First-principles data

## Al vacancy diffusion along the Σ3(112)[1-10] symmetric tilt grain boundary in CsCl-type RuAl
RPBE results
remark: not checked against measurements; not relaxed in its magnetic state
E_segr vs the same defect in bulk RuAl (<0 = bound): -1.11 eV